DFT results

r2SCAN+rVV10 run on α-cristobalite SiO2(101) with 4.9 single silanols per nm², band of the antisymmetric deformation of CH3 bonded to C (4 modes per cell) at the reacting site after the step O-SiMe3* + AlMe2(OiPr) → O-AlMe(OiPr)* + SiMe4 (earlier: SiMe3(NMe2) binds at O-H and loses NMe2 as HNMe2), 1.6 nm² cell (remark: such values missed their lab check in r2SCAN+rVV10; the product may have lower forms) finished: harmonic wavenumber (intensity-weighted mean) = 1482 cm-1, harmonic wavenumber with D in place of H = 1064 cm-1